Crystal  Space group  Case  Theory  Remark  Result
CdS (cadmium sulfide)  P63/mmc  -  r²SCAN+rVV10  -  lowest zone-centre optic mode frequency (negative when imaginary) 62.57 cm-1
SnPbGe2 (tin lead germanide)  P-4m2  -  RPBE  -  lowest zone-centre optic mode frequency (negative when imaginary) 40.47 cm-1
ordered Ta0.5Nb0.5Co3  P-6m2  -2.4% biaxial strain in the (0001) plane  PBEsol  -  volume per atom 11.2 A^3/atom
Sr6PbSnO2  P4/mmm  -  LDA  -  ΔHf -1.72 eV atom⁻¹
Hf2ZrS5Te  P3m1  +2.4% biaxial strain in the (0001) plane  PBE+D3(BJ)  -  a 3.727 Å; c-axis lattice parameter 17.55 Å; crystal density 5.790 g cm⁻³; ⟨dNN⟩ 2.595 Å; shortest S–neighbor distance in the first coordination shell 2.521 Å; first-shell S bond distance (max.) 2.584 Å
Sr2TiGeO6  Fm-3m  on the lattice of Sr2HfGeO6  r²SCAN  doubtful  average electron effective mass 1.86 mₑ
Mg2HfZrO6  I4/m  -  PBEsol  -  volume per atom 12.2 A^3/atom
Pb2SnS2Te  Immm  -3% biaxial strain in the (001) plane  PBE  -  strain-induced change in total energy 15.84 meV/atom; mean biaxial stress (tension positive) -3.040 GPa